With r2SCAN+SOC, we obtain for electrons in half-Heusler TiPdSn in F-43m (remark: The undoped crystal's own electrons and holes change the coefficient by 10 μV/K or more up to 10¹⁹ per cm³ at 600 K and up to 10²⁰ at 900 K, and the second set's often at heavier doping and lower temperature too. Those values hang on the gap, and on giving electrons and holes the same relaxation time. HSE06 gives these bands a gap of 0.71 eV) a Seebeck coefficient at 300 K and a carrier concentration of 1e+18 cm⁻³ of -599 μV K⁻¹, a Seebeck coefficient at 300 K and a carrier concentration of 1e+19 cm⁻³ of -402 μV K⁻¹, a Seebeck coefficient at 300 K and a carrier concentration of 1e+20 cm⁻³ of -210 μV K⁻¹ and a Seebeck coefficient at 300 K and a carrier concentration of 1e+21 cm⁻³ of -68 μV K⁻¹. Calculations on α-MnTe in P6$_{3}$/mmc, hexagonal with r2SCAN+rVV10 yield a phonon cutoff frequency of 187 1/cm, a frequency of the uppermost LO branch as q → 0 of 187 1/cm, a centroid of the phonon DOS of 112 1/cm, a first-moment Debye temperature of 214 K, a maximum phonon gap of 0 1/cm and a vibrational energy at 0 K of 20.8 meV per atom. As measured, MnTe (P63/mmc) has a Debye temperature of 160 K (hexagonal). With DFT (r2SCAN), we obtain for the bismuth vanadium oxide Bi$_{4}$V$_{2}$O$_{11}$ in P$\bar{1}$, triclinic a volume of 14.7 Å³ per atom. Calculations on electrons in the conduction band of lutetium bismuth oxide Lu$_{3}$BiO$_{3}$ in C2/m, monoclinic with HSE06+SOC yield a Seebeck coefficient at 300 K and a carrier concentration of 1e+18 cm⁻³ of -685 μV K⁻¹, a Seebeck coefficient at 300 K and a carrier concentration of 1e+19 cm⁻³ of -488 μV K⁻¹, a Seebeck coefficient at 300 K and a carrier concentration of 1e+20 cm⁻³ of -291 μV K⁻¹ and a Seebeck coefficient at 300 K and a carrier concentration of 1e+21 cm⁻³ of -97 μV K⁻¹. With r2SCAN+U, we obtain for CrTiWO6 in P42nm a total magnetic moment per atom of 0.44 Bohr magnetons per atom. With DFT (r2SCAN), we obtain for Ga$_{3}$Ge$_{3}$INa$_{4}$O$_{12}$ sodalite (at 300 K) a median MFP of heat-carrying phonons of 68 nm, a median speed of heat-carrying phonons of 2.0 km/s and a τ$_{median}$ of heat-conducting phonons of 18 ps. Calculations on electrons in Ba3ScTe5 in P63/mcm with r2SCAN+SOC (remark: The undoped crystal's own electrons and holes change the coefficient by 10 μV/K or more up to 10²¹ per cm³ at 300 K, up to 10²¹ at 600 K and up to 10²¹ at 900 K, and the second set's often at heavier doping and lower temperature too. Those values, of which some even have their sign reversed, hang on the overlap, and on giving electrons and holes the same relaxation time. r2SCAN can close a real gap. HSE06 gives these bands no gap) yield a Seebeck coefficient at 300 K and a carrier concentration of 1e+18 cm⁻³ of -4 μV K⁻¹, a Seebeck coefficient at 300 K and a carrier concentration of 1e+19 cm⁻³ of -4 μV K⁻¹, a Seebeck coefficient at 300 K and a carrier concentration of 1e+20 cm⁻³ of -5 μV K⁻¹ and a Seebeck coefficient at 300 K and a carrier concentration of 1e+21 cm⁻³ of 11 μV K⁻¹. Calculations on AsCaPSrZn in Cmc2$_{1}$, orthorhombic with DFT (r2SCAN) yield an energy above the ground-state hull of 0.0 meV per atom, an atomization energy per atom of 3.50 eV atom⁻¹ and a density ρ of 4.13 g/cm³. Calculations on Ca4BiAsO in I4mm with r2SCAN+SOC yield a Seebeck coefficient at zero doping and T = 600 K of -60 μV K⁻¹ and a Seebeck coefficient at zero doping and T = 900 K of -49 μV K⁻¹. With DFT (r2SCAN), we obtain for the manganese gallium aluminum sulfide MnGa$_{2}$AlS$_{6}$ in C2/c, monoclinic an averaged Mn self-IFC of 136 N/m, an averaged Ga self-IFC of 174 N/m, an averaged Al self-IFC of 127 N/m and an averaged S self-IFC of 145 N/m. Calculations on half-Heusler IrSbZr (at 300 K) with DFT (r2SCAN) yield a frequency at which the normalised accumulated lattice thermal conductivity reaches 50% of 79 1/cm and a frequency at which the normalised accumulated lattice thermal conductivity reaches 90% of 152 1/cm. With r2SCAN+rVV10, we obtain for Ta3SBr7 in Cm (at 600 K) a frequency at which the normalised accumulated lattice thermal conductivity reaches 50% of 34 1/cm and a frequency at which the normalised accumulated lattice thermal conductivity reaches 90% of 65 1/cm. With DFT (r2SCAN), we obtain for HfCoGa in P-62m an averaged Hf self-IFC of 162 N/m, an averaged Co self-IFC of 143 N/m and an averaged Ga self-IFC of 141 N/m. Calculations on HgGeSe in P3m1 with r2SCAN+rVV10 yield a ΔE$_{f}$ of -0.07 eV atom⁻¹. Calculations on pyrite-type PdSb$_{2}$ with PBEsol+SOC yield a ħω_p of 2.8 eV, an rms Fermi velocity √⟨v_F²⟩ of 0.48 ×10⁶ m/s, an ω$_{log}$ of 11 meV, a root-mean-square phonon energy ħω_2 weighted by electron–phonon coupling of 14 meV, an EPC constant λ × second moment of the phonon energy ⟨ω²⟩ of 60 meV² and an energy below which phonons contribute 50% of the EPC constant λ of 12 meV. With DFT (r2SCAN), we obtain for La$_{4}$OSe$_{6}$V in P6$_{3}$mc, hexagonal a constant-volume specific heat capacity at 298 K of 0.260 J g⁻¹ K⁻¹.